DFT results

formula	space group	functional	G_VRH [GPa]	E_VRH [GPa]	elastic stiffness coefficient c11 [GPa]	elastic stiffness coefficient c12 [GPa]	elastic stiffness coefficient c13 [GPa]	elastic stiffness coefficient c33 [GPa]
Y2SbO2	I4/mmm	SevenNet-l3i5 (machine-learned potential)	24.64	66.66	129.5	89.12	36.06	113.5
CaCoRuGe2	I-4m2	PET-OMat-S (machine-learned potential)	53.92	136.7	174.6	62.23	67.10	142.2